Within vdW-DF2, CdSr2RhO5 (Immm) is found to have a calculated band gap of 0.00 eV.